DFT results

boron nitride in Fmm2, sheet, 4L by HSE06@PBE => electron affinity (EA) 1.52 eV [expt.: BN (cubic, F-43m): electron affinity = -0.3 eV]
rhombohedral CrCl3 in R-3, sheet, 1 layer by DFT (LDA) => electron affinity (EA) 4.97 eV